We ran AM05 on HfS in P6_3/mmc, no. 194 and found that its formation energy per atom is -1.49 eV/atom. When Fe2IrRuSi4Sr2 in C222, no. 21 is calculated with DFT-HSE06, the formation energy per atom is -0.49 eV/atom. When RhSrZn in P-6m2, no. 187 is calculated with DFT-r2SCAN, the formation energy per atom is -0.37 eV/atom. We ran DFT-PBEsol on NaBrF2 in P63/mmc and found that its formation energy per atom is -1.75 eV/atom. We ran DFT-HSE06 on BaNi2Ga2 in C2/m (remark: doubtful: it includes the strain energy of another functional's geometry) and found that its formation energy per atom is -0.36 eV/atom. When BaGa2Pd2Sr in P-3m1, no. 164 is calculated with DFT (LDA) (remark: doubtful: it relaxed to a cell whose proportions differ from the given one's by over 8%), the formation energy per atom is -0.67 eV/atom. We ran vdW-DF2 on FeIr7 in Fm-3m, no. 225 (remark: not the ground state; doubtful: it includes the strain energy of another functional's geometry) and found that its formation energy per atom is 0.09 eV/atom. We ran SCAN on AlB8Sc3 in P6/mmm, no. 191 (remark: doubtful: it includes the strain energy of another functional's geometry) and found that its formation energy per atom is -0.69 eV/atom. When C2NbSc in R-3m, no. 166 is calculated with DFT-HSE06 (remark: doubtful: it includes the strain energy of another functional's geometry), the formation energy per atom is -0.76 eV/atom. When C4Nb3Si2Ti3 in P3m1, no. 156 is calculated with DFT (LDA) (remark: doubtful: it includes the strain energy of another functional's geometry), the formation energy per atom is -0.80 eV/atom. When Mg2Al3InSe8 in R-3m is calculated with DFT-PBEsol, the formation energy per atom is -0.88 eV/atom. We ran r2SCAN+D3(BJ) on Ca2O3V in Immm, no. 71 and found that its formation energy per atom is -2.91 eV/atom.